Calculated properties

r2SCAN+rVV10, against HSE06's band edges predicts that hydrogen in an interstitial position in SnAg2Te2Se in Cmc21, no. 36 has an E_f(H_i⁺, EF = E_VBM) of 1.05 eV. r2SCAN+rVV10 predicts that ordered BaHf0.5Ti0.5O3 in Fm-3m, no. 225 has a volume per atom of 13.5 Å³/atom. r²SCAN gives thallium mercury tungsten telluride (Tl16Hg7WTe16) in P1, no. 1 a K0 of 18 GPa. r²SCAN predicts that Cd8Mg8OTe3Se12 (201) in C2, no. 5 has a surface formation energy of 0.40 J/m2. r²SCAN predicts that niobium boride (NbB) in P63/mmc, no. 194 has a magnetic moment of 0.00 Bohr magnetons per atom. G0W0 from r2SCAN (with r2SCAN's spin-orbit coupling added) gives Ba6Ga2O10 in I4/m, no. 87 a calculated lowest direct energy gap at the G0W0 level including spin–orbit interaction of 4.77 eV and a calculated ΔEg (direct minus fundamental, SOC-corrected G0W0) of 0.09 eV. DD-r2SCANH with spin-orbit coupling predicts that Ag2ZnSiTe4 in I-42m has a DD-r2SCANH minimum direct gap minus fundamental gap of 0.00 eV. r²SCAN gives the Hf-Cu-Ga compound HfCuGa in P63/mmc, no. 194 a calculated energy gap of 0.00 eV. r²SCAN predicts that a (011)-oriented surface of Mg-Rh-In compound Mg3RhIn in Cmcm, no. 63 has a surface formation energy of 1.06 J/m2. r²SCAN predicts that chlorine in an interstitial position in Ruddlesden–Popper Zr2Ba3O7 (remark: with one O atom pushed out of its site) has a partial atomic volume of a single added Cl atom of 23.0 Å3. DD-r2SCANH with spin-orbit coupling predicts that ordered Mg0.5Cd0.5Te in P-4m2, no. 115 has a DD-r2SCANH minimum direct gap minus fundamental gap of 0.00 eV. r2SCAN+D4 gives 1T-PtSe2 in P-3m1, no. 164 an E_f of -0.45 eV per atom. r2SCAN+rVV10 gives bismuth scandium oxide (BiScO4) in P2/c, no. 13 a density ρ of 7.03 g/cc, a decomposition energy (negative if stable) of 20 meV atom⁻¹ and a cohesive energy Ec of 5.20 eV per atom. r2SCAN+rVV10 gives ordered ZnSe0.75S0.25 in I-42m, no. 121 a K0 of 71 GPa. DD-RSH-CAM with spin-orbit coupling gives CuGa2AsS2 in I-4m2 a calculated energy gap of 1.44 eV. r²SCAN predicts that ZnBeSi2As4 in I-4, no. 82 has a volume per atom of 20.2 Å³/atom. r²SCAN predicts that the (011) surface of epsilon-Bi2O3 in Pccn (on: anion) has an adsorption energy of atomic hydrogen on a surface anion of -0.15 eV. r²SCAN predicts that antifluorite Li2O has a shear modulus of 76 GPa and a Young's modulus E of 177 GPa. As measured, Li2O (Fm-3m) has a Young's modulus of 140 GPa (ceramic). r²SCAN predicts that titanium cobalt tin antimonide (Ti10CoSnSb4) in I422, no. 97 has an E_f of -0.51 eV per atom. band alignment in G0W0 (on r2SCAN's bands) predicts that the (010) surface of SrTeO4 in Pbcn (remark: about 1.4 eV more on a face of like energy) has an E_vac − E_VBM (G0W0, lowest-energy surface) of 7.53 eV and an electron affinity from one-shot GW of 2.09 eV. r2SCAN0 predicts that magnesium tin fluoride (MgSnF6) in Fm-3m, no. 225 has an E_f of -3.24 eV per atom. r2SCAN0 predicts that Y8GeSi7O28 in Cm has an E_f of -3.49 eV per atom. r2SCAN+rVV10 gives scandium aluminum nitride (Sc3AlN) in Pm-3m, no. 221 a magnetic moment of 0.00 Bohr magnetons per atom. r²SCAN gives a (110)-oriented surface of cadmium aluminum selenide (CdAl2Se4) in Fd-3m, no. 227 (remark: may be polar) a surface formation energy of 0.48 J/m2. r²SCAN gives 6H-Ru2CeBa3O9 (10-10) a surface formation energy of 1.22 J/m2. r2SCAN+rVV10 predicts that kesterite-type ZnCu2GeSe4 (100) has a surface formation energy of 0.79 J/m2. r²SCAN gives a (0001)-oriented surface of yttrium nickel boride (Y3Ni13B2) in P6/mmm, no. 191 (remark: on the Ni side of (0001), next to Ni) an activation barrier Ea for H2(ads) dissociation calculated with the r2SCAN functional of 0.00 eV, an adsorption energy ΔE_ads of H2 dissociated into neighboring fragments, calculated with r2SCAN of -1.13 eV and a r2SCAN TS energy for H2 dissociation relative to the gas-phase molecule and clean surface of -0.28 eV. r²SCAN predicts that a (201)-oriented surface of Nb-Ga compound Nb3Ga2 in P4/mbm, no. 127 has a surface formation energy of 2.33 J/m2. the study of adsorption in HSE06 (starting from r2SCAN's structures) predicts that CsCl-type CuSc (110) has an adsorption energy E_ads of H at the HSE06 level of -0.93 eV, an adsorption energy E_ads of N at the HSE06 level of -2.18 eV and a ΔΔE_ads(H − N) from HSE06 hybrid DFT of 1.24 eV. r²SCAN predicts that calcium tin oxide (Ca4Sn4O11) in P1, no. 1 has a density ρ of 5.38 g/cc, a decomposition energy (negative if stable) of 94 meV atom⁻¹ and a cohesive energy Ec of 5.13 eV per atom. r²SCAN gives sodium silver indium selenide (NaAgIn2Se4) in I-4, no. 82 a volume per atom of 29.3 Å³/atom. r2SCAN+rVV10 gives ordered InAs0.75P0.25 in Pmm2, no. 25 a magnetic moment of 0.00 Bohr magnetons per atom.